* gaseous Si(OMe)(OEt), name: ethoxo(methoxo)silicon: r²SCAN-D4//ωB97X-D3(BJ) (remark: not checked against measurements) ionisation energy (vertical) 8.80 eV, first adiabatic ionization energy 8.13 eV
* gaseous Pt(PF3)3, name: tris(trifluorophosphine)platinum: r²SCAN-D4//ωB97X-D3(BJ) (remark: not checked against measurements) ionisation energy (vertical) 9.40 eV, first adiabatic ionization energy 8.27 eV, VEA 1.36 eV, adiabatic electron affinity EA_ad 1.85 eV, vertical electron detachment energy of the anion 2.14 eV
* gaseous SiMe2(SiMe3), name: dimethyl(trimethylsilyl)silicon: PBE0-D3(BJ)//ωB97X-D3(BJ) (remark: not checked against measurements) ionisation energy (vertical) 6.91 eV, first adiabatic ionization energy 6.10 eV, VEA 0.39 eV, adiabatic electron affinity EA_ad 0.98 eV, vertical electron detachment energy of the anion 1.54 eV
* gaseous SeH(SiMe3), name: hydrido(trimethylsilyl)selenium: CCSD(T)//ωB97X-D3(BJ) (remark: not checked against measurements) ionisation energy (vertical) 8.88 eV, first adiabatic ionization energy 8.60 eV
* gaseous Ga(OAc)2, name: bis(acetato)gallium: ωB97M-V//ωB97X-D3(BJ) (remark: not checked against measurements) ionisation energy (vertical) 8.09 eV, first adiabatic ionization energy 6.42 eV, VEA 1.25 eV, adiabatic electron affinity (rearranged anion) 2.37 eV, vertical detachment energy of the rearranged negative ion 3.90 eV
* gaseous Si(OH)2(OEt), name: ethoxodihydroxosilicon: CCSD(T)//ωB97X-D3(BJ) (remark: not checked against measurements) ionisation energy (vertical) 7.89 eV, first adiabatic ionization energy 6.35 eV, VEA 0.66 eV, adiabatic electron affinity EA_ad 1.40 eV, vertical electron detachment energy of the anion 2.40 eV
* gaseous Cu(OMe), name: methoxocopper: CCSD(T)//ωB97X-D3(BJ) (remark: not checked against measurements) ionisation energy (vertical) 8.61 eV, first adiabatic ionization energy 8.45 eV, VEA 1.01 eV, adiabatic electron affinity EA_ad 1.04 eV, vertical electron detachment energy of the anion 1.16 eV
* gaseous GeH2Cl, name: chlorogermyl radical: CCSD(T)//ωB97X-D3(BJ) (remark: not checked against measurements) ionisation energy (vertical) 8.93 eV, first adiabatic ionization energy 7.97 eV, VEA 1.56 eV, adiabatic electron affinity EA_ad 2.32 eV, vertical electron detachment energy of the anion 2.97 eV
* gaseous LuMe3, name: trimethyllutetium: CCSD(T)//ωB97X-D3(BJ) (remark: not checked against measurements) ionisation energy (vertical) 8.61 eV, first adiabatic ionization energy 7.99 eV, VEA 0.64 eV, adiabatic electron affinity EA_ad 0.87 eV, vertical electron detachment energy of the anion 0.91 eV
* gaseous HSO2, name: hydridodioxosulfur: CCSD(T)//ωB97X-D3(BJ) (remark: not checked against measurements) ionisation energy (vertical) 10.43 eV, ionization energy (adiabatic, cation rearranged) 7.86 eV, VEA 2.01 eV, vertical electron detachment energy of the anion 2.88 eV
* gaseous GaCl2(OSiH3), name: dichloro(siloxo)gallium: ωB97M-V//ωB97X-D3(BJ) (remark: not checked against measurements) ionisation energy (vertical) 11.37 eV, first adiabatic ionization energy 10.34 eV, VEA 0.30 eV, adiabatic electron affinity EA_ad 1.80 eV, vertical electron detachment energy of the anion 3.24 eV
* gaseous SiFBr, name: bromofluorosilylene: CCSD(T)//ωB97X-D3(BJ) ionisation energy (vertical) 10.25 eV, first adiabatic ionization energy 9.87 eV
* gaseous MoCp2, name: bis(cyclopentadienyl)molybdenum: ωB97M-V//ωB97X-D3(BJ) ionisation energy (vertical) 5.93 eV, first adiabatic ionization energy 5.86 eV
* gaseous Mo(NtBu)2Me, name: bis(tert-butylimido)(methyl)molybdenum: B2GP-PLYP-D3(BJ)//ωB97X-D3(BJ) (remark: not checked against measurements) ionisation energy (vertical) 6.49 eV, first adiabatic ionization energy 6.09 eV, VEA 0.72 eV
* gaseous TaCl3(NEtMe), name: trichloro(ethylmethylamido)tantalum: r²SCAN-D4//ωB97X-D3(BJ) (remark: not checked against measurements) ionisation energy (vertical) 6.73 eV, first adiabatic ionization energy 6.24 eV, VEA 0.51 eV
* gaseous TeHCl, name: chlorohydridotellurium: CCSD(T)//ωB97X-D3(BJ) (remark: not checked against measurements) ionisation energy (vertical) 8.94 eV, first adiabatic ionization energy 8.92 eV, VEA 0.61 eV, vertical electron detachment energy of the anion 2.56 eV
* gaseous SnMe(NH2)3, name: triamido(methyl)tin: ωB97M-V//ωB97X-D3(BJ) (remark: not checked against measurements) ionisation energy (vertical) 8.97 eV, first adiabatic ionization energy 8.25 eV
* gaseous Ru(EtCp)Et(CO)2, name: dicarbonyl(ethyl)(ethylcyclopentadienyl)ruthenium: r²SCAN-D4//ωB97X-D3(BJ) (remark: not checked against measurements) ionisation energy (vertical) 7.81 eV, first adiabatic ionization energy 7.45 eV, adiabatic electron affinity EA_ad 0.39 eV, vertical electron detachment energy of the anion 1.16 eV
* gaseous ZrCl2Br, name: bromodichlorozirconium: CCSD(T)//ωB97X-D3(BJ) ionisation energy (vertical) 8.00 eV
* gaseous HfCl3(OiPr), name: trichloro(isopropoxo)hafnium: r²SCAN-D4//ωB97X-D3(BJ) (remark: not checked against measurements) ionisation energy (vertical) 10.15 eV, first adiabatic ionization energy 9.81 eV, adiabatic electron affinity EA_ad 0.60 eV, vertical electron detachment energy of the anion 2.06 eV
* gaseous CuCl(PMe3), name: chloro(trimethylphosphine)copper: r²SCAN-D4//ωB97X-D3(BJ) (remark: not checked against measurements; the double hybrid and the other functionals disagree) ionisation energy (vertical) 8.52 eV, first adiabatic ionization energy 8.28 eV
* gaseous CrO2H(OiPr), name: hydrido(isopropoxo)dioxochromium: r²SCAN-D4//ωB97X-D3(BJ) (remark: not checked against measurements; the double hybrid and the other functionals disagree) ionisation energy (vertical) 10.56 eV, ionization energy (adiabatic, cation rearranged) 7.54 eV, VEA 1.56 eV, adiabatic electron affinity EA_ad 2.29 eV, vertical electron detachment energy of the anion 2.73 eV
* gaseous SF2, name: sulfur difluoride: r²SCAN-D4//ωB97X-D3(BJ) (remark: not checked against measurements) ionisation energy (vertical) 9.97 eV, vertical electron detachment energy of the anion 2.93 eV
* gaseous Fe(CO)2(NO)2, name: dicarbonyldinitrosyliron: B2GP-PLYP-D3(BJ)//ωB97X-D3(BJ) (remark: not checked against measurements; an electronic state is unsure) ionisation energy (vertical) 8.50 eV
* gaseous AlClBr2, name: dibromochloroaluminium: CCSD(T)//ωB97X-D3(BJ) ionisation energy (vertical) 11.15 eV, first adiabatic ionization energy 10.65 eV
* gaseous ZrCl4(py), name: tetrachloro(pyridine)zirconium: ωB97M-V//ωB97X-D3(BJ) (remark: not checked against measurements) ionisation energy (vertical) 10.46 eV, first adiabatic ionization energy 9.54 eV, VEA 0.95 eV, adiabatic electron affinity EA_ad 1.44 eV, vertical electron detachment energy of the anion 2.18 eV
* gaseous RhCl(PF3), name: chloro(trifluorophosphine)rhodium: r²SCAN-D4//ωB97X-D3(BJ) (remark: not checked against measurements; a ground state's spin is unsure) ionisation energy (vertical) 9.54 eV, first adiabatic ionization energy 8.65 eV, VEA 2.59 eV, adiabatic electron affinity EA_ad 2.98 eV
* gaseous GaH2(AsH3), name: (arsine)dihydridogallium: B2GP-PLYP-D3(BJ)//ωB97X-D3(BJ) (remark: not checked against measurements) ionisation energy (vertical) 6.76 eV, first adiabatic ionization energy 5.88 eV, VEA 0.50 eV, adiabatic electron affinity EA_ad 1.02 eV, vertical electron detachment energy of the anion 1.41 eV
* gaseous TiCl4(AsH3), name: (arsine)tetrachlorotitanium: PBE0-D3(BJ)//ωB97X-D3(BJ) (remark: not checked against measurements) ionisation energy (vertical) 9.83 eV, first adiabatic ionization energy 9.20 eV, VEA 2.31 eV, adiabatic electron affinity EA_ad 2.80 eV, vertical electron detachment energy of the anion 3.16 eV
* gaseous Zn(SH), name: (sulfanyl)zinc: PBE0-D3(BJ)//ωB97X-D3(BJ) (remark: not checked against measurements) ionisation energy (vertical) 8.25 eV, first adiabatic ionization energy 8.19 eV, VEA 1.47 eV, adiabatic electron affinity EA_ad 1.67 eV, vertical electron detachment energy of the anion 1.90 eV
* gaseous MoBr, name: molybdenum monobromide: ωB97M-V//ωB97X-D3(BJ) (remark: not checked against measurements; includes a large, rough spin-orbit shift) ionisation energy (vertical) 7.99 eV, first adiabatic ionization energy 7.95 eV
* gaseous SiH3(NsBu2), name: (di-sec-butylamino)silane (DSBAS): ωB97M-V//ωB97X-D3(BJ) (remark: not checked against measurements) ionisation energy (vertical) 7.98 eV, first adiabatic ionization energy 7.59 eV